First-principles data

formula	space group	system	method	remark	result
InGaAlP3	Cm	-	MACE-MPA-0 (machine-learned potential)	-	ΔHf -0.4 eV atom⁻¹
ordered KTa0.5Nb0.5O3	P4/mmm	shear strain of +3.6% between the [100] and [001] directions	AM05	doubtful	hole eff. mass (directional harmonic avg.) 1.499 mₑ
ordered GaP0.625As0.375	Pm	-	SevenNet-0+D3(BJ) (machine-learned potential)	-	lowest ω_opt(Γ) (< 0 if imaginary) 72.39 cm⁻¹
Ta2MoSe8	Cmmm	-	PET-OMAD-S (machine-learned potential)	without LO-TO splitting	highest phonon wavenumber at q = 0 (without LO–TO splitting) 323 cm⁻¹
KLaZr2O6	I-42m	-	PBE	-	theoretical E_gap 3.5 eV
Cs2LiIrC6N6	Fm-3m	+3.6% biaxial (001) strain at constant perpendicular cell length	LDA	doubtful	hole eff. mass (directional harmonic avg.) 1.984 mₑ
W2NiPt	Pmm2	-	PBEsol	-	volume per atom 14 Å³ per atom
WSSe	P3m1	lattice parameters set to GeSSe values	rev-vdW-DF2	-	electronic DOS in a window of about ±0.2 eV centered on the Fermi energy 0.401 states/eV per atom; mean magnitude of the group velocity on the Fermi surface 2.698 10⁵ m/s; GH 26.84 GPa; modulus of elasticity (Hill average) 59.50 GPa; elastic stiffness coefficient c11 103.8 GPa; elastic stiffness coefficient c12 3.39 GPa
ordered PbZr0.5Ti0.5O3	Pmm2	under biaxial strain of +1% in the (001) plane	r2SCAN	-	volume per atom 14 Å³ per atom
FeAs2F12	I-42d	-	r2SCAN	-	largest local spin magnetic moment μ_spin 3.750 μB
ordered W0.75Mo0.25	P2/m	under biaxial strain of -0.8% in the (100) plane	PET-OMAD-S (machine-learned potential)	-	strain energy Es 2.809 meV/atom; half-trace of the in-plane stress tensor (compression negative) -3.601 GPa
ordered W0.25Mo0.75Se2	P-6m2	under biaxial strain of +1.5% in the (0001) plane	GFN1-xTB (tight binding)	doubtful: it relaxed to a cell whose proportions differ from the given one's by over 8%	strain energy Es 4.447 meV/atom; half-trace of the in-plane stress tensor (compression negative) 2.354 GPa